First-principles data

crystal; space group; system; theory; remark; energy relative to the P3m1 order with 23% unlike pairs [meV/atom]
ordered NbSSe0.5Te0.5; #156; ordered P3m1 structure with 8% unlike-atom pairs; MACE-MPA-0 (machine-learned potential); doubtful: it includes the strain energy of another functional's geometry; -9.240